[r2SCAN] trigonal Li3PrAs2 (lithium praseodymium arsenide) in P-3m1 (remark: 4f levels left out): theoretical band gap = 0.34 eV
[r2SCAN] rhombohedral FePd12Cu6 intermetallic in R-3: states at the Fermi level per eV per atom of its element (Fe 3d) = 0.58, states at the Fermi level per eV per atom of its element (Pd 4d) = 0.66, states at the Fermi level per eV per atom of its element (Cu 3d) = 0.18
[r2SCAN] orthorhombic CaYZn10 intermetallic in Pmmm: energy of formation = -0.31 eV/atom
[r2SCAN+rVV10] rhombohedral FrBiSe2 (francium bismuth selenide) in R-3m: nearest neighbours (Bi–Se) = 2.97 Å, nearest neighbours (Fr–Se) = 3.63 Å
[r2SCAN] orthorhombic K2BiWO4(PO4) in Ibca: quadrupole coupling size (Bi) = 46.3 MHz, highest NQR line (Bi) = 7.72 MHz, field gradient Vzz (W) = 7.16 ×10²¹ V/m², field gradient's asymmetry (W) = 0.81, field gradient Vzz (P) = 1.66 ×10²¹ V/m², field gradient's asymmetry (P) = 0.05
[HSE06] monoclinic AgB2AsO6 in C2/c: theoretical band gap = 3.41 eV
[r2SCAN] tetragonal PdAgAuAl intermetallic in P4mm: colour CIELAB (L*) = 87, colour CIELAB (a*) = 3, colour CIELAB (b*) = 13, colour CIELAB (C*) = 13
[r2SCAN] Y2Rh2In in C2/c: reflectance (450 nm) = 51 %, reflectance (550 nm) = 50 %, reflectance (633 nm) = 51 %, reflectance (650 nm) = 53 %
[HSE06] monoclinic TlMnInBr4 (thallium manganese indium bromide) in P2_1/m: theoretical band gap = 3.60 eV
[r2SCAN] Y4GeAs2Se in P2/m: states at the Fermi level = 0.12 per eV per atom
[r2SCAN] SrPt4Ga2Al in R-3m: plasma frequency = 5.34 eV, rms Fermi velocity = 6.96 ×10⁵ m/s, resistivity times mean free path = 13.3 ×10⁻¹⁶ Ω m², lowest plasma frequency = 3.53 eV, highest plasma frequency = 6.04 eV, resistivity times mean free path along best axis = 10.2 ×10⁻¹⁶ Ω m²
[r2SCAN] orthorhombic BaAg intermetallic in Pnma: interband ε2 (0.5 eV) = 49, interband ε2 (0.75 eV) = 39, interband ε2 (1 eV) = 32, interband ε2 (1.25 eV) = 21, interband ε2 (1.5 eV) = 15, interband ε2 (2 eV) = 9.4